[MACE-MPA-0+D3(BJ) (machine-learned potential)] cobalt antimony sulfide (P2_13, #198), (001) biaxial strain, ε∥ = -2.4%, ε⊥ = 0 (remark: without LO-TO splitting): highest zone-center phonon frequency = 370 cm⁻¹
[GGA-PBE] Mg2N2Pb (P-3m1, #164), cell parameters taken from CaMg2N2 (remark: without LO-TO splitting): highest zone-center phonon frequency = 505 cm⁻¹
[MEAM (force field)] hcp iridium, 5 GPa (remark: without LO-TO splitting): highest zone-center phonon frequency = 283 cm⁻¹
[GGA-PBE] ordered Cd0.5Zn0.5S0.5Se0.5 (P3m1, #156) (remark: without LO-TO splitting): highest zone-center phonon frequency = 281 cm⁻¹
[GGA-PBE] SrAuAs (P63/mmc) (remark: without LO-TO splitting): highest zone-center phonon frequency = 151 cm⁻¹
[SevenNet-l3i5 (machine-learned potential)] Co3Pt (Pm-3m, #221), 20 GPa (remark: without LO-TO splitting): highest zone-center phonon frequency = 271 cm⁻¹
[GGA-PBEsol] MoRuSi (F-43m, #216), cell parameters taken from MoCoSi (remark: without LO-TO splitting): highest zone-center phonon frequency = 402 cm⁻¹
[GGA-PBEsol] CuAuSn8 (C222) (remark: without LO-TO splitting): highest zone-center phonon frequency = 156 cm⁻¹
[MACE-MPA-0 (machine-learned potential)] Ge5Sn4Zr (R3m, #160) (remark: without LO-TO splitting): highest zone-center phonon frequency = 234 cm⁻¹
[rVV10] MoS6W2 (P3m1, #156) (remark: without LO-TO splitting): highest zone-center phonon frequency = 445 cm⁻¹
[MACE-MPA-0 (machine-learned potential)] Ru2PdNiSi2 (P-6m2) (remark: without LO-TO splitting): highest zone-center phonon frequency = 384 cm⁻¹
[GGA-PBE] Mg2ZnO3 (P-3m1), +3% uniaxial strain along [0001], other dimensions held (remark: without LO-TO splitting): highest zone-center phonon frequency = 581 cm⁻¹